{"compound": "hydrolysis of the silicon-oxygen (Si-O) bond of the SiO2 model cluster Si(OSiH3)2F-OSiH3 in water, promoted by ethanoic acid", "system": "1 M etchant, 3 more waters treated explicitly, associative channel", "method": "LC-ωPBE-D3(BJ)/SMD//B3LYP-D4", "remark": "this method missed its lab check", "ΔG‡(25 °C, largest rise from reactants or any earlier minimum) [kJ mol⁻¹]": 58.9, "log10 of the per-bond transition state theory rate in s⁻¹ at 25 °C in 1 M etchant": 2.5}
{"compound": "2H-MoSe2", "system": "Sr-for-Mo substitution (Sr_Mo), Δμ_i = 0 for all elements, relative to the elemental phases", "method": "HSE", "remark": "a hybrid suits this metal reservoir poorly; not checked against measurements", "defect formation energy at the valence band maximum (q = 0) [eV]": 3.56, "defect formation energy at the valence band maximum (q = -2) [eV]": 4.63}
{"compound": "Mn substituting for Cu at the Σ5 (310)[001] symmetric tilt grain boundary in θ-CuAl2", "system": "solute concentration per unit boundary area: 1.1 nm⁻²", "method": "PBEsol + Landauer transport", "remark": "the same calculation in r2SCAN missed its lab check on pure metals' clean boundaries; may include another fault beside the boundary; the solute hardly binds there; the solute's site lies off the boundary plane; the functionals differ widely on the added resistance; what a magnetic solute adds depends strongly on the functional; the functionals differ on the solute's moment; may not be converged", "RA_↑ [fΩ m²]": 1.02, "specific resistance of the spin-down channel [fΩ m²]": 1.47}
{"compound": "short-circuited Pt(111)/wurtzite Al0.67Sc0.33N(0001)/Pt(111) capacitor", "system": "8 cation planes thick, ordered alloy with zigzag chains of the rarer cation, fcc Pt strained to fit the film, abrupt single-domain model, with Nb in place of the metal of the electrode's first plane at its top interface, polarized away from the top interface, at the interface that the polarization points toward", "method": "r²SCAN+rVV10", "remark": "not checked against measurements; an electrode reconstructed", "distance between the film's outermost cation plane and the first electrode plane [Å]": 2.40, "buckling of the first electrode layer [Å]": 0.10, "area-normalized Bader charge of the adjacent half-electrode [e/nm²]": -5.87, "mean N Bader charge (outermost N sites of the film) [e]": -2.18, "signed distance from the film's outermost cation plane to its outermost nitrogen atom (outward positive) [Å]": -0.50}